amorphous InGaZnO₄, Ga atom (bonded to 5 O at 1.84 to 2.15 Å), defect-free, melt-quenched sample 7; LAK on r2SCAN geometries (remark: such values missed their lab check; a learned potential made the glass); C_Q(⁷¹Ga) 13.5 MHz